Simulation summary

ωB97M-V//ωB97X-D3(BJ) gives the gas-phase dissociative ionization e⁻ + NbO(OH)(OiPr)2 → Nb(OH)(OiPr)2⁺ + O + 2 e⁻ (remark: not checked against measurements) a thermochemical threshold energy at 0 K of 13.32 eV. HSE06//r2SCAN+rVV10 gives the (001) surface of anatase TiO₂, initially clean, following adsorption of 7.0 HCl nm⁻² (in-plane supercell area: 1.28 nm2) (remark: a rebuilt layer, which a real surface needn't reach; the starting surface has a lower form) a highest occupied level of the slab's upper half (relative to vacuum) of -8.70 eV and a lowest unoccupied level of the slab's upper half (relative to vacuum) of -4.99 eV. r2SCAN+rVV10 predicts that the ligand transfer F* + HCOOH → HCOO* + HF, which hands HCOO to a top Si atom (originally bonded to 3 O and 1 F) on a-SiO₂ surface, F surface density 4.1 nm⁻² (in-plane supercell area: 1.45 nm2) (remark: one patch of a glass that a learned potential made; the surface is metastable, as it has a lower form) has a O-Si distance at the transition state (a bond that the reaction forms) of 1.74 Å, a H-F distance at the transition state (a bond that the reaction forms) of 1.18 Å, a H-O distance at the transition state (a bond that the reaction breaks) of 1.16 Å, a F-Si distance at the transition state (a bond that the reaction breaks) of 1.99 Å and a lower bound on the transition state's imaginary frequency of 233 cm-1. HSE06 gives Re_Zn in wurtzite ZnO (space group No. 186) (charge +2, spin 3/2, about Cs symmetry, nucleus: O with 3 Zn at 2.03 to 2.07 Å and 1 Re at 2.04 Å, 2.04 Å from the atom with the most spin) a net p spin on the atom (in its PAW sphere) of 0.059 electrons. LAK on r2SCAN geometries gives an O atom (bonded to 1 Ga and 3 Zn; 3.64 Å from the defect) at interstitial H (charge -1; as a hydroxyl; nearest metals Zn at 2.5 Å, Zn at 2.5 Å, Zn at 2.5 Å, Zn at 2.8 Å and Ga at 3.2 Å) in amorphous 1:1:4 indium-gallium-zinc oxide (remark: such values missed their lab check; a learned potential made the glass; it may ionize in a larger cell; metals trap two of the electrons, and in HSE06 such forms are almost never as stable as charge +1) a quadrupole coupling C_Q of ¹⁷O of 1.85 MHz. r2SCAN predicts that wurtzite Al₀.₆₇Sc₀.₃₃N co-doped with Ca (8.33% of cation sites) and Si (8.33% of cation sites) (unstressed, one Al₂₄Sc₁₆Si₄Ca₄N₄₈ SQS, uniform polarity inversion across the flat-layer hexagonal state) (remark: the same calculation in r2SCAN+rVV10 missed its lab check; real films switch at far lower fields) has an intrinsic coercive field from the path's steepest slope (forward) of 16.3 MV/cm and an intrinsic coercive field from the path's steepest slope (backward) of 23.4 MV/cm. PBEsol gives the band of the O-H stretch of hydrogen-bonded OH bonded to two Hf (one mode per cell) at the reacting site after the step O-H* + ZrCl4 → O-ZrCl3* + HCl on OH-covered monoclinic HfO₂(1̄11) (2.3 terminal OH nm⁻², 2.3 bridging OH nm⁻²) (slab model with a cell area of 1.3 nm²) (remark: such values missed their lab check in r2SCAN+rVV10; the product may have lower forms) a harmonic wavenumber of 2562 cm-1. ωB97M-V//r2SCAN+rVV10 gives the reaction O-H* + Ti(NMe2)4 → O-Ti(NMe2)3* + HNMe2 (first ligand exchange) on hydroxylated (111) surface of bixbyite-type Y₂O₃, bearing 3.1 bridging OH groups per square nanometre (1.94 nm² simulation cell) (remark: r2SCAN+rVV10 missed its lab check on barriers; a higher saddle may lie on the way; other bonds change too) an activation barrier (from the adsorbed state) of 1.32 eV and an overall barrier (largest rise from any state to a later one, desorption included) of 1.32 eV. HSE06 predicts that C on B's site next to C on B's site in BN (space group F-43m) (charge +1, spin 1/2, about Cs symmetry, nucleus: N with 1 C at 1.42 Å and 2 B at 1.53 Å, 2.09 Å from the atom with the most spin) has a principal ¹⁴N hyperfine value (smallest in size) of 60.9 MHz, a principal ¹⁴N hyperfine value (middle in size) of 61.1 MHz, a principal ¹⁴N hyperfine value (largest in size) of 88.2 MHz and a core-polarization part of the isotropic ¹⁴N hyperfine coupling of -8.00 MHz. PW6B95-D3(BJ)//ωB97X-D3(BJ) gives the product complex of the gas-phase ligand exchange Ru(CH2CHCH2)2(cod) + BH3 → RuH(CH2CHCH2)(cod) + BH2CH2CHCH2 (singlet; cod: 1,5-cyclooctadiene) (remark: not checked against measurements) an enthalpy at 298 K relative to the separated reactants of -99.2 kJ/mol. r2SCAN gives vacancy-assisted Cr migration in IrAl (space group No. 221) (on the Ir sublattice, in a pair with one Ir vacancy) a Bader charge of Cr (in the lowest state) of 0.37 e, a magnetic moment of Cr (in the lowest state) of 2.91 μB, a relaxation volume (in the lowest state) of -4.5 Å³, a shortest Cr-Al distance (in the lowest state) of 2.62 Å and a shortest Cr-Ir distance (in the lowest state) of 2.94 Å. PW6B95-D3(BJ)//ωB97X-D3(BJ) gives the gas-phase ligand-exchange reaction TaBr₅ + GeH₄ → TaHBr₄ + GeH₃Br (remark: not checked against measurements) an activation enthalpy at 298 K (from separated reactants, singlet path) of 73.2 kJ/mol. r2SCAN+rVV10 predicts that the band of the bend of CH bonded to two C and Si (mixed with the C-C stretch of CH bonded to two C; the 2nd highest in wavenumber of 3 such; one mode per cell) at the reacting site after the step Si-H* + CoCp2 → Si-C5H5* + CoH(C5H5) on Si(100)-(2×1) with the dangling bond of each dimer atom saturated by H (slab model with a cell area of 1.2 nm²) (remark: not checked against measurements; the product may have lower forms) has an infrared intensity (per cell, field normal to the surface) of 0.8 km/mol. TASK predicts that an N vacancy near the interface of SiO2 on GaN(1-100) (0.5 Å into the GaN from interface 1, at a site bonded to 3 Ga + 1 Si) (remark: one site in one model; includes a wider rearrangement of the stack; the carrier is trapped on other atoms nearby; the same calculation in HSE06 missed its lab check) has a transition level above valence band of GaN (+1/0) of 2.40 eV and a transition level above valence band of GaN (0/-1) of 2.09 eV. HSE06 predicts that Ag on Hf's site in HfZrO4 (space group Pc) (polar orthorhombic phase, Hf and Zr in alternate (001) planes, charge +1, spin 1, about C1 symmetry, nucleus: O with 2 Zr at 2.18 to 2.27 Å, 1 Hf at 2.24 Å, 1 O at 2.35 Å and 1 Ag at 2.52 Å, with the most spin) (remark: a lower, rearranged state exists) has a net p spin on the atom (in its PAW sphere) of 0.615 electrons. harmonic transition-state theory on optB88-vdW//rev-vdW-DF2 predicts that CH₃CHCH₂_ads → CH₃CCH₂_ads + H_ads on aluminum-terminated Ni₂Al₃(101̄1) (remark: the same calculation in rev-vdW-DF2 missed its lab check on barriers) has a log10 of the forward rate constant in s⁻¹ (200 °C) of 1.5, a log10 of the forward rate constant in s⁻¹ (300 °C) of 3.6, a log10 of the forward rate constant in s⁻¹ (400 °C) of 5.0, a log10 of the backward rate constant in s⁻¹ (300 °C, per site at unit coverages) of 5.9 and a log10 of the reaction probability per collision from the gas (300 °C) of -0.2. r2SCAN gives a Zn atom (bonded to 4 O; 3.22 Å from the defect) at interstitial H (charge -1; as a hydroxyl; nearest metals Zn at 2.7 Å, In at 2.7 Å, In at 3.1 Å, Zn at 3.2 Å and Ga at 3.3 Å) in amorphous 1:4:1 indium-gallium-zinc oxide (remark: not checked against measurements; a learned potential made the glass; metals trap two of the electrons, and in HSE06 such forms are almost never as stable as charge +1; without the cell's charged background, about 0.2 eV higher per unit of positive charge; with the core hole its sign may differ) an initial-state Zn 1s binding-energy shift (relative to its element's mean in the defect-free film) of 0.16 eV and an initial-state Zn 1s binding-energy shift (relative to the same atom without the defect) of -0.09 eV. HSE06 on r2SCAN geometries predicts that an In atom (bonded to 5 O; to 6 O without the defect; 3.13 Å from the defect) at an O vacancy with one H 2.8 Å away (charge -1; as H on metal; the missing O was bonded to 1 In, 1 Ga and 2 Zn; the metals nearest to the vacant site are Ga at 1.5 Å, In at 1.8 Å, Zn at 2.7 Å, Zn at 2.9 Å and Zn at 3.0 Å) in amorphous 3:1:2 indium-gallium-zinc oxide (remark: such values missed their lab check, which had only other elements; a learned potential made the glass; it may ionize in a larger cell; metals trap two of the electrons, and in HSE06 such forms are almost never as stable as charge +1) has a quadrupole coupling C_Q of ¹¹⁵In of -457 MHz. r2SCAN on r2SCAN+rVV10 geometries gives an O atom (bonded to C; one of 2 alike) of intact adsorbed dicobalt hexacarbonyl tert-butylacetylene on pristine C54 TiSi₂(001) (coverage = 0.64/nm2) (remark: the thin slab distorts; the surface is metastable, as it has a lower form; partly dissociated, with a bond stretched by over 18%) a Bader charge of O (ground state) of -1.14 e and a range of the initial-state O 1s shifts over the like atoms (highest less lowest) of 0.06 eV. r2SCAN predicts that an added carbon atom in amorphous Al₆₀Ti₄₀ (in one cell, at the most stable site, with nearby atoms Ti 2.00, Ti 2.03, Al 2.14, Ti 2.15, Ti 2.18, Ti 2.25 Å away, without zero-point energy) (remark: not checked against measurements; a learned potential made the glass) has a solution energy at the most stable site (per atom, from diamond) of -1.00 eV. DD-PBE0 on HSE06 geometries gives the (V_N + Y_Al) complex in wurtzite AlN (charge -2, spin 1/2, about Cs symmetry, nucleus: Y with 4 N at 2.22 to 2.90 Å, part of the defect and with the most spin) a net spin on the atom (in its Voronoi cell) of 0.258 electrons. HSE06 on r2SCAN geometries gives an O atom (bonded to 1 In and 3 Zn; 3.48 Å from the defect) at an O vacancy holding one H (charge +1; as H on metal; the missing O was bonded to 1 In and 3 Zn; nearest metals In at 1.8 Å, Zn at 2.1 Å, Zn at 2.2 Å, Zn at 2.2 Å and In at 3.3 Å) in amorphous ternary oxide containing indium and zinc in a mole ratio of 1 to 3 (remark: such values missed their lab check; a learned potential made the glass) a quadrupole coupling C_Q of ¹⁷O of -2.58 MHz. HSE06 (relaxed in HSE06) predicts that interstitial H in amorphous In-Ge oxide (In:Ge = 5:1) (remark: a learned potential made the glass; not checked against measurements; the RPA puts such levels lower in energy) has a standard deviation over sites of the transition level (+1/-1, counting only the hydride at -1) of 0.18 eV. r2SCAN+rVV10 predicts that PH₃ on clean amorphous Al₂O₃ (coverage 0.90 × 10¹⁴ cm⁻², molecular state) (remark: one small patch, and a learned potential made the glass) has a shortest bond from adsorbate P to surface Al of 2.58 Å and a largest change in P-H bond length on adsorption of -0.014 Å. LDA on r2SCAN+rVV10 geometries gives a free-standing ZrO₂ slab (parent phase: monoclinic P21/c, orientation: (111), cation layers: 6) (1 substitutional Sr (Zr site, second cation layer) and 1 V_O per 49 Å² supercell, clean slab) (remark: not checked against measurements; includes a lasting rearrangement of the host) a solution energy (taking up rock-salt SrO and giving off monoclinic ZrO2) of 0.285 eV per Sr and a change on doping in the vacuum-level step (face near the dopants minus far face) of -0.47 eV. optB88-vdW//rev-vdW-DF2 gives a NH₂ overlayer on the Al/Cu-terminated η2-CuAl(001) surface, indexed with b < c < a (periodic surface cell of 1.23 square nanometres) (remark: not checked against measurements; the surface itself rearranges; at best metastable in rev-vdW-DF2; may be far too high, as forms that rebuild the surface were set aside) a mean formation energy per adsorbate (9.7 per nm², against NH3(g) and H2(g)) of -0.83 eV. ωB97M-V/C-PCM//B3LYP-D4 predicts that the aqueous cleavage of the Mo-O bond of MoO2(OH)-OMoO2OH (a cluster model of MoO3) by water (4 further explicit waters, in pure water, hydrolysis) (remark: this method missed its lab check; includes the metal's uptake of water; the metal may hold too few waters; forms with a further bridge, which can be much lower, were left out) has a Gibbs energy of the reactant complex relative to the separated reactants (25 °C) of -21.3 kJ/mol, a Gibbs energy of the transition state relative to the separated reactants (Mo-O breaks, 25 °C) of 13.1 kJ/mol and a Gibbs energy of the product complex relative to the separated reactants (25 °C) of 11.4 kJ/mol. ωB97X-D3(BJ) gives the gas-phase protolysis Ta(NH2)F4 + NH3 → Ta(NH2)2F3 + HF a reaction entropy at 298 K and 1 bar of -6.7 J/(mol K) and a zero-point contribution to the reaction enthalpy of -5.4 kJ/mol. r2SCAN+rVV10 predicts that a periodic (101) heterostructure of rutile-structured TiO₂ and HfO₂ (repeated bilayer of 1 and 3 cation planes, free of stress, Pc, expressed in the ideal rutile basis) (remark: not checked against measurements) has a lattice constant a of 4.766 Å, a lattice constant b of 4.775 Å, a lattice constant c of 3.154 Å, a volume per formula unit of 35.90 Å³ and a largest deviation of a cell angle from 90° of 0.3 degrees. PBEsol ΔSCF on r2SCAN geometries gives the (V_N + Li_Ga) complex in wurtzite GaN (charge -1, atom: Ga with 3 N at 1.96 to 1.97 Å, 1.9 Å from the defect) (remark: such values missed their lab check, which had only other elements) a core-level Ga 2p binding-energy shift (relative to the perfect crystal) of -0.16 eV. rev-vdW-DF2 gives MoBr₄ adsorbed on Mo(110) already carrying 10.7 Si adatoms per square nanometre (periodic surface cell of 1.12 square nanometres) (remark: this method missed its lab check on clean surfaces; an adsorbed state may be short-lived; it may split as it lands; the clean surface was searched harder than the layer) a change in adsorption energy from the clean surface (positive if weaker) of 3.82 eV. PBEsol ΔSCF on HSE06 geometries predicts that a C atom (bonded to 1 C at 1.46 Å and 3 Si at 1.89 to 1.91 Å; bonded to the added C; 0.3 Å into the 4H-SiC from the interface) at interstitial C (charge -1; spin moment 1 μB; 1.1 Å into the amorphous SiO2 from the interface) in a stack of heterostructure of SiO₂ on 4H-SiC with (11̄00) substrate orientation (remark: atoms' shifts narrowly missed their lab check; one small model of the interface; includes a wider rearrangement of the stack; atoms move off their sites) has an initial-state part of the C 1s shift (relative to the same atom without the defect) of -1.18 eV and a final-state (screening) part of the C 1s shift (relative to the same atom without the defect) of 0.04 eV.